Calculated properties

Crystal  Space group  System  Theory  Remark  Result
alpha-Sr2CuB2O6  -  -  LDA+U  -  maximum site-projected spin moment 0.607 Bohr magnetons
Ba2AgSi  R3m, no. 160  -  DFT-LDA  doubtful: it includes the strain energy of another functional's geometry  enthalpy of formation -0.25 eV atom⁻¹
Zn3S2Se  Cmc21, no. 36  zinc-site indium (site 3 of 3), 8.33% In  HSE06 hybrid DFT  doubtful  total magnetization of the cell 0.000 Bohr magnetons; maximum site-projected spin moment 0.000 Bohr magnetons
Ti4Pd4Zn  I4/mmm, no. 139  -  vdW-DF2  -  density of electronic states g(E) within roughly 0.4 eV on either side of the Fermi level 1.030 states/eV per atom
WNi3  I4/mmm, no. 139  -  MACE-MPA-0 (machine-learned potential)  without LO-TO splitting  highest optical phonon frequency at Γ 238 cm⁻¹
HgBiAs  -  (11-20) film, about 8 Å thick, with Zn for the outermost Hg  GGA-PBEsol  -  E_vac − E_VBM 4.17 eV
calcium metaniobate(010) surface  C2/m, no. 12  3.8 Å film  SG4  doubtful: it includes the strain energy of another functional's geometry  surface energy per unit area 0.68 J/m2
HfPdAgAl  F-43m, no. 216  -  optB86b-vdW  doubtful: it includes the strain energy of another functional's geometry  enthalpy of formation -0.48 eV atom⁻¹
Hf5In3(110) surface  P4/mmm, no. 123  8.7 Å film  r2SCAN meta-GGA  -  vacuum work function 3.98 eV
Cr3Rh5  Amm2, no. 38  -  optB86b-vdW  doubtful: the run may have ended in a false, metastable or unconverged electronic or spin state  magnetic moment 0.00 μB per atom
Y3ScAg2  P4/mmm, no. 123  -  r2SCAN+D3(BJ)-ATM  -  cell volume per atom 25.2 A^3/atom
FeIr2Rh  I4/mmm  (100) surface, 5.7 Å film  HSE03  doubtful: it includes the strain energy of another functional's geometry  surface energy per unit area 2.86 J/m2
NbMo3SSe7  P3m1, no. 156  neutral molybdenum vacancy (site 2 of 3), 36-atom cell, from the pure elements  PET-OMat-S (machine-learned potential)  doubtful: it includes the strain energy of another functional's geometry  E_f 4.96 eV
Al2SbP  P-4m2  -  optB88-vdW  -  cell volume per atom 25.6 A^3/atom
RbMoCl6  R-3m  -  HSE06 hybrid DFT  -  magnetic moment 0.12 μB per atom
NiIn2(010) surface  Fddd, no. 70  7.0 Å film  GGA-PBEsol  -  computed electronic band gap 0.00 eV
AcScTeO6(11-20) surface  P312, no. 149  10.7 Å film  HSE06 hybrid DFT  -  computed electronic band gap 4.18 eV
La2O3  C2/m  under -1% of biaxial strain in the (11-20) plane  GGA-PBEsol  -  a-axis lattice constant 6.695 Å; cell length b 3.945 Å; lattice parameter c 5.976 Å
TiNb2Ga2  P4/mbm, no. 127  titanium-site zirconium, 1 in 6  r2SCAN+SOC  doubtful: it includes the strain energy of another functional's geometry  substitutional energy -0.07 eV
Ca3LaPd4  P4/mmm  Y substituting for Ca (next to 6 Ca and 8 Pd), 1 in 12  MS-B86bl  doubtful: it includes the strain energy of another functional's geometry  substitutional energy -0.89 eV
YSc6Se7S  Pmm2  far pair  DFT-LDA  -  density of electronic states g(E) within roughly 0.4 eV on either side of the Fermi level 0.452 states/eV per atom
Mg3Y3PdCuAl  P3, no. 143  neutral oxygen interstitial defect, 27-atom cell, from the pure elements  GGA-PBEsol  -  E_f -4.55 eV
B20 PdAl  -  palladium-site cobalt, 1 in 16  r2SCAN-L  -  density of electronic states g(E) within roughly 0.4 eV on either side of the Fermi level 0.338 states/eV per atom
InAl5Sb6  Pm, no. 6  neutral antimony vacancy (site 4 of 6), 24-atom cell, from the pure elements  PBEsol+D3(BJ)  doubtful: it includes the strain energy of another functional's geometry  E_f 3.20 eV